First-principles data

DFT-r2SCAN predicts that substitutional Si on the Mo sublattice at the (211) twin boundary in C11b MoSi2 (substituting on the most compressed Mo site, one antisite atom per 0.85 nm²) (remark: not checked against measurements) has an energy of the segregated solute minus that of the solute on a substitutional site in bulk MoSi2 of -1.24 eV.